Within r²SCAN, Zn3ScGaO6 in R3m (remark: signs depend on the cell's orientation) is found to have a second-harmonic coefficient (d31) of 1.79 pm/V, a second-harmonic coefficient (d33) of 0.54 pm/V and a second-harmonic coefficient (d22) of 0.06 pm/V.
wurtzite-stannite copper zinc germanium sulfide in Pmn2₁ was studied in r²SCAN (remark: signs depend on the cell's orientation), where its second-harmonic coefficient (d33) equals 51.8 pm/V, its second-harmonic coefficient (d32) equals -12.7 pm/V and its second-harmonic coefficient (d31) equals 1.09 pm/V.
Within r²SCAN, tetragonal BeCdSi₂P₄ in I-4 (remark: signs depend on the cell's orientation) is found to have a second-harmonic coefficient (d14) of -50.6 pm/V and a second-harmonic coefficient (d31) of -3.01 pm/V.
Within r²SCAN, orthorhombic SiSeS in Ima2 (remark: signs depend on the cell's orientation) is found to have a second-harmonic coefficient (d32) of 1.05 pm/V, a second-harmonic coefficient (d33) of -0.55 pm/V and a second-harmonic coefficient (d31) of -0.33 pm/V.
Within r²SCAN, cubic K₂Pb₂O₃ in I2₁3 (remark: signs depend on the cell's orientation) is found to have a second-harmonic coefficient (d14) of -0.92 pm/V.
ZnTe in P63mc was studied in r²SCAN (remark: signs depend on the cell's orientation), where its second-harmonic coefficient (d33) equals 60.2 pm/V and its second-harmonic coefficient (d31) equals -27.9 pm/V.
La2Hf2O7 in Cmc21 was studied in r²SCAN (remark: signs depend on the cell's orientation), where its second-harmonic coefficient (d33) equals 0.94 pm/V, its second-harmonic coefficient (d32) equals -0.44 pm/V and its second-harmonic coefficient (d31) equals -0.32 pm/V.
Within r²SCAN, rhombohedral Ca₃Lu₄O₉ in R3 (remark: signs depend on the cell's orientation) is found to have a second-harmonic coefficient (d11) of -1.96 pm/V, a second-harmonic coefficient (d22) of -0.22 pm/V, a second-harmonic coefficient (d33) of 0.14 pm/V and a second-harmonic coefficient (d31) of 0.03 pm/V.
Within r²SCAN, tetragonal YBiV₂O₈ in I-4m2 (remark: signs depend on the cell's orientation) is found to have a second-harmonic coefficient (d31) of 2.79 pm/V.
Within r²SCAN, orthorhombic BaMo₂O₅(SeO₃)₂ in Cmc2₁ (remark: signs depend on the cell's orientation) is found to have a second-harmonic coefficient (d33) of -10.7 pm/V, a second-harmonic coefficient (d32) of 0.82 pm/V and a second-harmonic coefficient (d31) of -0.64 pm/V.
Within r²SCAN, WO2Cl2 in Pmc21 (remark: signs depend on the cell's orientation) is found to have a second-harmonic coefficient (d33) of -13.8 pm/V, a second-harmonic coefficient (d31) of -1.42 pm/V and a second-harmonic coefficient (d32) of -0.73 pm/V.
LaMgCuP2 in P3m1 was studied in r²SCAN (remark: signs depend on the cell's orientation), where its second-harmonic coefficient (d31) equals -21.9 pm/V, its second-harmonic coefficient (d33) equals -11.6 pm/V and its second-harmonic coefficient (d22) equals -2.87 pm/V.